Computed values

We ran rev-vdW-DF2 on P adatom on Si-terminated TaSi2(10-12) (remark: this method missed its lab check) and found that its formation energy (against PH3(g) and H2(g)) is -1.41 eV. When an N vacancy near the SiO2/polar-GaN interfaces (3.9 Å into the GaN from interface 1, the Ga face, (0001), of GaN against SiO2, at a site bonded to 4 Ga, Fermi level at the VBM of GaN, against N2 molecules) is calculated with HSE06 (remark: one site in one model; not checked against measurements), the formation energy (charge +2) is 0.61 eV, the formation energy (charge +1) is 1.08 eV, the formation energy (charge 0) is 3.97 eV and the formation energy (charge -1) is 6.91 eV. When AlHI adsorbed on θ-CuAl2(001) with Al termination is calculated with optB88-vdW//rev-vdW-DF2 (remark: the same calculation in rev-vdW-DF2 missed its lab check), the formation energy (against Al(s) and HI(g)) is -1.86 eV. When CHCHCHCC adsorbed on Cu(111) is calculated with rev-vdW-DF2 (remark: this method missed its lab check), the formation energy (against CH4(g) and H2(g)) is 7.89 eV. We ran HISS on self-trapped holes (a peroxide at charge +2) in amorphous In-Ga oxide (In:Ga = 1:1) (on atoms within a few Å of an O site at the top of the valence band, originally bonded to Ga at 1.82 Å, Ga at 1.88 Å, In at 2.26 Å, Fermi level at the conduction band minimum, against the perfect film) (remark: a learned potential made the glass; not checked against measurements, and a related check on crystals missed; one site in one model) and found that its formation energy (charge +2) is 4.78 eV. When O interstitial near the amorphous HfO2/amorphous InGaZn4O7 interface (a-HfO2, 1.2 Å from interface 1, 2 O (q = +2) or 2 Hf + 1 Zn (q = -2) neighbors, EF at a-InGaZn4O7 VBM, chemical potential from the O2 molecule) is calculated with HSE06 (remark: one site in one model; not checked against measurements), the formation energy (charge +1) is 0.08 eV. When interstitial H near the interface of HfO2/SiO2 on Si(110) (1.7 Å into the amorphous SiO2 from interface 4, the lower (110) face of Si against SiO2, bonded to 1 O at charge +1, bonded to 2 Hf at charge -1, Fermi level at the VBM of Si, against H2 molecules) is calculated with HISS (remark: one site in one model; the H stays a proton, with its electrons on the stack's own atoms; a charge may be bound only by the small cell; not checked against measurements), the formation energy (charge 0) is 1.98 eV. When the O-site F dopant in amorphous InGaZnO (In/Ga/Zn = 10/1/1) (site-averaged, EF at the CBM, relative to ½F2 and ½O2) is calculated with HSE06 (remark: a learned potential made the glass; not checked against measurements; some sites trap no further electrons), the formation energy (charge +1) is -1.40 eV. We ran r2SCAN+rVV10//rev-vdW-DF2 on CH2CH(CH2)O/Mo(321) (remark: the same calculation in rev-vdW-DF2 missed its lab check) and found that its formation energy (against CH4(g), H2O(g) and H2(g)) is 0.88 eV. We ran rev-vdW-DF2 on CH2C(C)CC(CH)CH2/Ru(10-15) (remark: this method missed its lab check) and found that its formation energy (against CH4(g) and H2(g)) is 6.00 eV. When N on O's site in amorphous In-Ga oxide (In:Ga = 1:5) (at an O site originally bonded to Ga at 1.87 Å, Ga at 1.94 Å, In at 2.16 Å, Fermi level at the conduction band minimum, against ½N2 and ½O2) is calculated with HSE06 (remark: a learned potential made the glass; not checked against measurements, and a related check on crystals missed; a single hole may be bound too weakly; one site in one model), the formation energy (charge 0) is 4.53 eV. We ran RPBE//rev-vdW-DF2 on CH2CH* on γ-TiAl(110) with Al termination (remark: the same calculation in rev-vdW-DF2 missed its lab check) and found that its formation energy (against CH4(g) and H2(g)) is 2.66 eV. We ran HSE06 on Cl_O in a-InGaZnO4 (O position with first-shell Ga at 1.83, 1.85 Å and Zn at 1.96 Å in the undefected host, EF at the CB minimum, (1/2)Cl2 and (1/2)O2 as energy references) (remark: a learned potential made the glass; not checked against measurements; one site in one model; the ion has left its site, so it's more like an interstitial near a neutral vacancy) and found that its formation energy (charge -1) is 3.50 eV. We ran optB88-vdW//rev-vdW-DF2 on SiH3SiHSiH3 adsorbed on Ni-terminated δ-Ni2Si(100) (axes b < a < c) (remark: the same calculation in rev-vdW-DF2 missed its lab check; a bond is so stretched that an adsorbate may be little more than its pieces; some starts fell apart, so it may be short-lived) and found that its formation energy (against SiH4(g) and H2(g)) is -3.27 eV. When Ta(N(CH3)2)2(NH) adsorbed on N-terminated ε-TaN(10-11) is calculated with rev-vdW-DF2 (remark: this method missed its lab check), the formation energy (against Ta(s), CH4(g), NH3(g) and H2(g)) is -0.96 eV. We ran r2SCAN+rVV10//rev-vdW-DF2 on CCHCHCHCHC adsorbed on Si-terminated TiSi2(111) (Strukturbericht C54) (remark: the same calculation in rev-vdW-DF2 missed its lab check) and found that its formation energy (against CH4(g) and H2(g)) is 8.24 eV. We ran HSE06 on V_O defect in the interface region of a-HfO2 on a-In3GaZn2O8 (a-HfO2 side, 5.5 Å from interface 1, site with 4 Hf nearest neighbors, Fermi level at the valence band maximum of a-In3GaZn2O8, O2 molecule reference) (remark: one site in one model; a nearby site is lower; a lower state of another sort isn't counted; a lower structure may be missing; not checked against measurements) and found that its formation energy (charge +2) is -0.43 eV. We ran DD-PBE0 on the O-site Cl dopant in amorphous InGaZnO (In/Ga/Zn = 2/3/1) (O position with first-shell Ga at 1.84, 1.87 Å and In at 2.07 Å in the undefected host, EF at the CB minimum, (1/2)Cl2 and (1/2)O2 as energy references) (remark: a learned potential made the glass; not checked against measurements; one site in one model; the ion has left its site, so it's more like an interstitial near a neutral vacancy; includes a lasting rearrangement of the glass) and found that its formation energy (charge -1) is 2.90 eV. We ran HSE06 on an O vacancy holding one H in amorphous In-Ga-Zn oxide (In:Ga:Zn = 1:3:2) (mean over 3 sites with 3 Ga around the site, Fermi level at the conduction band minimum, against ½O2 and ½H2) (remark: a learned potential made the glass; not checked against measurements; some of its traps are shallow in r2SCAN, and may ionise in a larger cell) and found that its formation energy (charge -1) is 4.65 eV. When (N2)_i in amorphous In–Ga–Zn–O (In:Ga:Zn = 3:1:1) (cavity-adjacent position occupied in the 0 charge state by molecular N2, both N atoms uncoordinated by metal, εF at the CBM, chemical potential taken from N2 gas) is calculated with r2SCAN (remark: a learned potential made the glass; not checked against measurements; without dispersion; one site in one model), the formation energy (charge 0) is 0.55 eV. We ran r2SCAN+rVV10//rev-vdW-DF2 on chain-C6 adsorbed on Ir(111) (chain-C6: a chain of bare carbon atoms) (remark: the same calculation in rev-vdW-DF2 missed its lab check) and found that its formation energy (against CH4(g) and H2(g)) is 11.19 eV. When boron adatom on Si-terminated IrSi(011) (axes chosen so that b < a < c) is calculated with optB88-vdW//rev-vdW-DF2 (remark: the same calculation in rev-vdW-DF2 missed its lab check), the formation energy (against BH3(g) and H2(g)) is -0.04 eV. We ran r2SCAN+rVV10//rev-vdW-DF2 on CH2CCHCH(ads) on PtSi(011) (b < a < c setting) with outermost Si layer (remark: the same calculation in rev-vdW-DF2 missed its lab check) and found that its formation energy (against CH4(g) and H2(g)) is 4.15 eV. We ran r2SCAN on an interstitial N2 molecule in amorphous In-Zn oxide (In:Zn = 1:1) (at a site beside a void where it rests at charge 0 as an N2 molecule, with N bonded to Zn at 2.36 Å, and N bonded to Zn at 2.37 Å, Fermi level at the conduction band minimum, against N2 gas) (remark: a learned potential made the glass; not checked against measurements; without dispersion; one site in one model) and found that its formation energy (charge 0) is 1.70 eV. When the F_O defect in a-In-Zn-O (In/Zn = 2/1) (O site originally coordinated by three In (2.09, 2.22, 2.25 Å) and one Zn (2.47 Å), EF at the CBM, referenced to ½F2 and ½O2) is calculated with DD-PBE0 (remark: a learned potential made the glass; not checked against measurements; one site in one model; includes a lasting rearrangement of the glass), the formation energy (charge +1) is -1.42 eV. When the O-site N dopant in amorphous InGaZnO (In/Ga/Zn = 2/1/1) (O site with Zn–O = 1.97 Å and In–O = 2.16, 2.18, 2.26 Å before defect formation, EF = E_CBM, chemical potentials from ½N2 and ½O2) is calculated with DD-PBE0 (remark: a learned potential made the glass; not checked against measurements, and a related check on crystals missed; a single hole may be bound too weakly; one site in one model), the formation energy (charge 0) is 4.99 eV. We ran r2SCAN+rVV10//rev-vdW-DF2 on Ti(CH3)Cl2(ads) on Al3Ti(110) with Al termination (remark: the same calculation in rev-vdW-DF2 missed its lab check; may include the slab's own magnetism) and found that its formation energy (against Ti(s), CH4(g), HCl(g) and H2(g)) is -3.73 eV. When the O-site F dopant in amorphous InGaZnO (In/Ga/Zn = 1/1/2) (O position with first-shell Ga at 1.84, 1.88 Å and Zn at 1.97 Å in the undefected host, EF at the CB minimum, (1/2)F2 and (1/2)O2 as energy references) is calculated with HSE06 (relaxed in HSE06) (remark: a learned potential made the glass; not checked against measurements; one site in one model; includes a lasting rearrangement of the glass), the formation energy (charge +1) is -0.62 eV. We ran r2SCAN on the O-site F dopant in amorphous InGaZnO (In/Ga/Zn = 4/2/3) (O site, pre-defect bonds to In of 2.05/2.10/2.11 Å, EF = EC, vs. ½F2 and ½O2) (remark: a learned potential made the glass; not checked against measurements; one site in one model; in a larger cell the conduction band may take its electrons) and found that its formation energy (charge -1) is 0.43 eV. We ran HISS on an O vacancy near the interface of amorphous SiO2 on amorphous InGaZnO4 (3.1 Å into the amorphous InGaZnO4 from interface 2, at a site bonded to 1 Ga + 1 In + 1 Zn, Fermi level at the VBM of amorphous InGaZnO4, against O2 molecules) (remark: one site in one model; not checked against measurements) and found that its formation energy (charge +1) is 1.02 eV and its formation energy (charge 0) is 3.84 eV. We ran HISS on the N_O defect in a-In-Ga-O (In/Ga = 3/1) (O site with Ga–O = 2.01 Å and In–O = 2.07, 2.08, 2.28 Å before defect formation, EF = E_CBM, chemical potentials from ½N2 and ½O2) (remark: a learned potential made the glass; not checked against measurements, and a related check on crystals missed; a single hole may be bound too weakly; one site in one model) and found that its formation energy (charge 0) is 4.95 eV. We ran optB88-vdW//rev-vdW-DF2 on CHC* on Ni/Si-terminated NiSi(111) with Si* preadsorbed at 13.0 nm⁻² (A = 1.16 nm²) (remark: the same calculation in rev-vdW-DF2 missed its lab check on clean surfaces) and found that its formation energy (against CH4(g) and H2(g)) is 2.91 eV and its change in adsorption energy from the clean surface (positive if weaker) is -0.11 eV.